Calculated properties

FeB-type titanium monoboride (0 0 1) surface by r2SCAN => surface energy 3.05 J m-2
TaReSi [P-62m], (10-11) surface by r2SCAN+rVV10 => surface energy 2.77 J m-2
MgSb2O6 [P42/mnm], (101) surface by r2SCAN => surface energy 1.60 J m-2
KBiP2S6 [P21], (100) surface by r2SCAN => surface energy 0.17 J m-2
Ba15CaO4F24 (2 4 -1) surface [Cm] by r2SCAN => surface energy 0.37 J m-2
Sc3SiN (1 1 0) surface [P4/mbm] by r2SCAN => surface energy 1.32 J m-2
MgPd5Sb (1 1 1) surface [P4/mmm] by r2SCAN => surface energy 1.44 J m-2
half-Heusler HfRuSb (1 1 1) surface by r2SCAN => surface energy 1.49 J m-2
LaAlSi2 [P-3m1], (10-11) surface by r2SCAN => surface energy 0.86 J m-2
La3Mg4Rh4 (0 1 1) surface [Immm] by r2SCAN => surface energy 0.84 J m-2
Sr7Bi3O2 (1 1 0) surface [I4/mmm] by r2SCAN+rVV10 => surface energy 0.60 J m-2
BaAu2Bi2 [P21/m], (11-1) surface by r2SCAN+rVV10 => surface energy 0.64 J m-2